First-principles data

TiCo$_{2}$Pt [P4/mmm] by WC → near-Fermi-level density of states (DOS, window half-width ≈ 0.4 eV) 1.007 states/eV per atom, largest local spin magnetic moment μ$_{spin}$ 0.000 μ_B
Nb$_{2}$Fe$_{3}$Pt$_{3}$ [Pmmm] by v2-sregTM → net magnetic moment μ 0.46 μB per atom